Computed values

Crystal & Symmetry & Functional & Result \\
\hline
C12H12BiCl3N2 & P-1 & r2SCAN+rVV10 & conduction-band effective mass along the [110] axis 1.1 mₑ; electron effective mass along a direction 4° from [1−10] 2.0 mₑ; conduction-band effective mass at 2° from the normal to the (001) plane 9.0 mₑ \\
Ag6Se2S & P42/mnm & r²SCAN & effective mass of conduction electrons within the a–b plane 0.30 mₑ; conduction-band effective mass along c 0.12 mₑ \\
NH4HCO3 & Pccn & r2SCAN+rVV10 & conduction-band effective mass along c 0.58 mₑ; effective electron mass in the b direction 0.60 mₑ; effective mass of electrons along the crystallographic a axis 0.86 mₑ \\
CuS3O9 & Cc & r²SCAN & conduction-band effective mass along c 14 mₑ \\
PtGeSe4 & C2/m & r2SCAN+rVV10 & effective electron mass in the b direction 0.55 mₑ; electron effective mass me* at 33° from c 0.69 mₑ; effective mass of electrons at an angle of 33° to the normal of the (100) plane 0.79 mₑ \\
ScGeNbO6 & P42nm & r²SCAN & effective mass of conduction electrons within the a–b plane 3.2 mₑ; conduction-band effective mass along c 0.67 mₑ \\
Rb3InV2O8 & P-3m1 & r²SCAN & effective mass of conduction electrons within the a–b plane 4.8 mₑ \\
Mn3Ti5O16 & Cm & r2SCAN+U & effective electron mass in the b direction 2.4 mₑ; electron mass 6° off the a-axis 6.7 mₑ; conduction-band effective mass at 6° from the normal to the (001) plane 31 mₑ \\